Relaxed structures from a DFT study of gaseous Pt(OH)(Me-amd); name: (N,N'-dimethylacetamidinato)(hydroxo)platinum

They can include metastable forms and fragments. An ion may have rearranged or come apart. Learned potentials proposed many of the starting structures.

The neutral form of Pt(OH)(Me-amd) (4 C, 10 H, 2 N, 1 O and 1 Pt atoms, singlet), relaxed in ωB97X-D3(BJ):
18
pbc="F F F"
Pt 1.33 -0.954 -1.087
O 2.399 -1.406 -2.611
H 3.341 -1.377 -2.4
C -0.564 -2.122 1.214
N 0.099 -1.045 0.53
C -0.229 0.221 0.482
C -1.333 0.937 1.194
N 0.627 0.771 -0.388
C 0.39 1.969 -1.155
H -1.247 -1.749 1.993
H -1.148 -2.733 0.504
H 0.179 -2.78 1.691
H -1.66 0.382 2.083
H -2.198 1.058 0.522
H -0.999 1.938 1.504
H -0.005 2.768 -0.506
H -0.321 1.804 -1.985
H 1.34 2.319 -1.583

The cation of Pt(OH)(Me-amd) (4 C, 10 H, 2 N, 1 O and 1 Pt atoms, charge +1, doublet), relaxed in ωB97X-D3(BJ):
18
pbc="F F F"
Pt 1.333 -0.835 -1.174
O 1.933 -1.812 -2.66
H 2.056 -1.336 -3.495
C -1.737 -0.574 -1.487
N -0.514 -0.359 -0.747
C -0.298 0.233 0.416
C -1.256 0.866 1.361
N 1.045 0.119 0.538
C 1.846 0.554 1.656
H -2.608 -0.246 -0.905
H -1.683 -0.01 -2.431
H -1.822 -1.644 -1.725
H -2.29 0.764 1.009
H -1.025 1.938 1.468
H -1.171 0.395 2.351
H 1.331 1.327 2.243
H 2.805 0.936 1.282
H 2.056 -0.317 2.302

The anion of Pt(OH)(Me-amd) (4 C, 10 H, 2 N, 1 O and 1 Pt atoms, charge -1, doublet), relaxed in ωB97X-D3(BJ):
18
pbc="F F F"
Pt 0.47 0.425 2.556
O 1.362 0.857 4.234
H 2.278 1.077 4.021
C -1.932 -0.39 1.039
N -0.526 -0.03 0.919
C -0.05 -0.055 -0.36
C 1.408 0.31 -0.548
N -0.825 -0.377 -1.352
C -0.259 -0.385 -2.682
H -2.574 0.292 0.451
H -2.123 -1.407 0.652
H -2.218 -0.341 2.098
H 1.501 1.184 -1.213
H 1.953 -0.524 -1.022
H 1.866 0.541 0.423
H -1.038 -0.674 -3.408
H 0.576 -1.107 -2.803
H 0.131 0.603 -3.004

The neutral form of Pt(Me-amd) (4 C, 9 H, 2 N and 1 Pt atoms, doublet), relaxed in ωB97X-D3(BJ):
16
pbc="F F F"
Pt 2.248 -0.629 -1.228
C 0.463 2.183 -1.144
N 0.778 0.825 -0.793
C 0.11 0.009 0.001
C -1.197 0.305 0.685
N 0.738 -1.154 0.125
C 0.185 -2.331 0.743
H 1.279 2.863 -0.843
H 0.336 2.281 -2.235
H -0.464 2.541 -0.665
H -1.107 0.122 1.766
H -1.52 1.341 0.532
H -1.981 -0.365 0.298
H -0.378 -2.091 1.663
H 1.001 -3.011 1.027
H -0.492 -2.887 0.066

The cation of Pt(Me-amd) (4 C, 9 H, 2 N and 1 Pt atoms, charge +1, singlet), relaxed in ωB97X-D3(BJ):
16
pbc="F F F"
Pt 2.11 -0.524 -0.992
C 0.471 2.066 -1.228
N 0.899 0.92 -0.445
C 0.118 0.106 0.264
C -1.248 0.39 0.781
N 0.804 -1.032 0.382
C 0.25 -2.351 0.632
H 1.332 2.717 -1.423
H 0.015 1.755 -2.182
H -0.268 2.639 -0.647
H -1.442 -0.184 1.696
H -1.362 1.46 1.001
H -1.996 0.106 0.023
H -0.507 -2.275 1.428
H 1.045 -3.021 0.981
H -0.22 -2.77 -0.272

The anion of Pt(Me-amd) (4 C, 9 H, 2 N and 1 Pt atoms, charge -1, singlet), relaxed in ωB97X-D3(BJ):
16
pbc="F F F"
Pt -2.287 -0.37 2.136
C -2.06 -0.805 -0.735
N -1.331 -0.364 0.439
C -0.057 0.021 0.233
C 0.719 0.483 1.449
N 0.464 -0.012 -0.968
C 1.836 0.412 -1.116
H -2.113 -0.006 -1.498
H -1.559 -1.666 -1.217
H -3.076 -1.092 -0.432
H 1.615 -0.144 1.591
H 1.059 1.523 1.313
H 0.081 0.421 2.343
H 2.017 1.468 -0.818
H 2.129 0.331 -2.179
H 2.564 -0.202 -0.541
